Calculated properties

compound; space group; theory; remark; result
FrCrP2S7; C2; r2SCAN+rVV10; -; energy separation to the next valence band of the same spin 0.07 eV
LiYbP4O12; C2/c; DFT (r2SCAN); -; "mean net atomic charge of Li from Bader analysis 0.91 e; mean net atomic charge of Yb from Bader analysis 2.36 e; mean net atomic charge of P from Bader analysis 3.89 e; mean net atomic charge of O from Bader analysis -1.57 e"
Na2GdIO6; P21/c; r2SCAN shifted to the HSE06 gap; -; "absorption threshold for vertical transitions at α = 1 μm⁻¹ 4.90 eV; computed absorption onset relative to the band gap 0.33 eV; absorption threshold for vertical transitions at α = 10 μm⁻¹ 5.52 eV; direct contribution to the absorption coefficient at 589 nm 0.00 per μm; ideal PCE at 0.5 μm absorber thickness (direct transitions only) 0.0 %"
Sr2Pd5As3; Ibam; DFT (r2SCAN); -; DOS at the Fermi level 0.58 per eV per atom
Gd2Cr2C3; C2/m; DFT (r2SCAN); metallic, and in good metals electrons carry most of the heat; "Pugh ratio (K/G) 2.16; longitudinal elastic wave velocity (v_l) 5.50 km s⁻¹; shear wave velocity 2.94 km s⁻¹; average speed of sound 3.28 km s⁻¹; T_D 408 K; theoretical minimum κ_L 1.1 W/m-K"
C19H15BBrNO2; P-1; r2SCAN+rVV10; -; "hull distance 212 meV per atom; cohesive energy per atom 5.30 eV per atom; ρ_calc 1.59 g/cm³"
W2Cr3Si; R-3m; DFT (r2SCAN); -; "mean atoms-in-molecules (AIM) basin volume for W 16.2 Å3; mean atoms-in-molecules (AIM) basin volume for Cr 10.4 Å3; mean atoms-in-molecules (AIM) basin volume for Si 13.6 Å3"
Y2MgSb4; P-4m2; r2SCAN+rVV10; -; "reflectivity at 450 nm 43 %; reflectivity at 550 nm 41 %; reflectivity at 633 nm 41 %; reflectivity at 650 nm 40 %"
NaCeMoO4; Imma; r2SCAN+U; -; atomic volume 14.9 Å3/atom
Sr2Ag5Al5; Amm2; DFT (r2SCAN); -; "shortest Ag–Al bond length 2.61 Å; shortest Sr–Ag bond length 3.35 Å; shortest Sr–Al bond length 3.40 Å"
Tl2TeSe3; C2/c; r2SCAN+rVV10; -; electronic density of states N(E_F) with SO coupling 0.03 per eV per atom
Y4PdAu3; Pmm2; DFT (r2SCAN); -; "Drude plasma frequency 3.75 eV; root mean square (RMS) electron velocity on the Fermi surface 4.43 ×10⁵ m/s; λ × ρ_0 16.7 ×10⁻¹⁶ Ω m²; ω_p,min 2.83 eV; ħω_p (max) 4.23 eV; ρλ along the most favorable axis 13.2 ×10⁻¹⁶ Ω m²"
NaCu4(AsO4)3; C2/c; DFT (r2SCAN); -; net spin moment 0.00 μB per atom
C7H11N3O2S; P-1; r2SCAN+rVV10; -; "second-order elastic constant C24 -1.4 GPa; second-order elastic constant C25 -1.2 GPa; second-order elastic constant C26 1.2 GPa; second-order elastic constant C34 4.0 GPa; second-order elastic constant C35 -8.6 GPa; second-order elastic constant C36 -0.5 GPa"
ZrVP; Pnma; DFT (r2SCAN); -; K_0 186 GPa
C12H14N2S6; P-1; r2SCAN+rVV10; -; "Pugh ratio (K/G) 2.13; longitudinal elastic wave velocity (v_l) 3.49 km s⁻¹; shear wave velocity 1.88 km s⁻¹; average speed of sound 2.10 km s⁻¹; T_D 280 K; theoretical minimum κ_L 0.81 W/m-K"
Sc6Rh7Al16; Fm-3m; DFT (r2SCAN); -; "shortest Rh–Al bond length 2.51 Å; shortest Sc–Al bond length 2.95 Å"
Ca3Ni3Cu; Cmcm; DFT (r2SCAN); -; "imaginary part of the interband dielectric function at 3 eV 9.8; imaginary part of the interband dielectric function at 5 eV 3.6"
TlInSiS4; Pnma; r2SCAN+rVV10; -; "electric field gradient V_zz at In 6.74 ×10²¹ V/m²; In-site field-gradient asymmetry parameter 0.32; absolute value of eQV_zz/h at the indium nucleus 126 MHz; highest ν_NQR(In) 20.8 MHz"
C14H20CoN18S2; P-1; r2SCAN+rVV10; -; "hydrogen 1s occupation number per atom 0.7; DOS-weighted average of E − E_VBM over occupied H 1s states -6.49 eV; sulfur 3p occupation number per atom 4.3; DOS-weighted average of E − E_VBM over occupied S 3p states -2.34 eV"
C4H7CuNO5; P21/c; r2SCAN+rVV10; -; "second-order elastic constant C44 5.8 GPa; second-order elastic constant C55 13.3 GPa; second-order elastic constant C66 18.6 GPa; second-order elastic constant C15 -1.1 GPa; second-order elastic constant C25 -1.5 GPa; second-order elastic constant C35 3.7 GPa"
Y4MgV3O12; P-1; r2SCAN+U; -; "second-order elastic constant C45 0.1 GPa; second-order elastic constant C46 -4.3 GPa; second-order elastic constant C56 -0.5 GPa"
Rb2CuPuBr6; C2/m; r2SCAN+rVV10; -; "m_e* along b 13 m0; electron effective mass along the c axis 13 m0"
AgVO(AsO4); C2/c; r2SCAN+U shifted to the HSE06 gap; -; "refractive index along a* (λ = 589 nm) 2.19; index of refraction for b-polarized light (589 nm) 2.43; refractive index for 589 nm light polarised parallel to the c-axis 2.78"
Cs4CoCl6; Cc; r2SCAN+U+rVV10; -; net spin moment 0.27 μB per atom
Cs2S2O8; P21/c; r2SCAN shifted to the HSE06 gap; -; "absorption threshold for vertical transitions at α = 1 μm⁻¹ 6.31 eV; computed absorption onset relative to the band gap 0.04 eV; absorption threshold for vertical transitions at α = 10 μm⁻¹ 7.35 eV; direct contribution to the absorption coefficient at 589 nm 0.00 per μm; ideal PCE at 0.5 μm absorber thickness (direct transitions only) 0.0 %"
KRh2O4; Pm; DFT (r2SCAN); -; "Drude plasma frequency 1.52 eV; root mean square (RMS) electron velocity on the Fermi surface 1.80 ×10⁵ m/s; λ × ρ_0 41.9 ×10⁻¹⁶ Ω m²; ω_p,min 0.16 eV; ħω_p (max) 2.15 eV; ρλ along the most favorable axis 21.7 ×10⁻¹⁶ Ω m²"
CuGa6; Cmcm; DFT (r2SCAN); -; "hyperbolic spectral bandwidth Δ(ħω) 0.00 eV; average interband ε₂ between 800 and 2500 nm 96"
Ta3Nb3Sb2; Pmm2; DFT (r2SCAN); -; "ħω_p (intraband, unscreened) 2.47 eV; first (lowest) plasmon energy 20.39 eV; solar absorptance of an opaque sample 41 %; luminous transmittance of a 10 nm thick film 16 %; hyperbolic spectral bandwidth Δ(ħω) 0.00 eV; average interband ε₂ between 800 and 2500 nm 46"
BaSrMgZn; P4mm; DFT (r2SCAN); -; atomic volume 35.1 Å3/atom
Ca11(CN2)2N6; P42/mnm; DFT (r2SCAN); -; m_e* 0.58 m0
TaSeS; R3m; r2SCAN+rVV10; -; "reflectivity at 450 nm 31 %; reflectivity at 550 nm 28 %; reflectivity at 633 nm 28 %; reflectivity at 650 nm 28 %"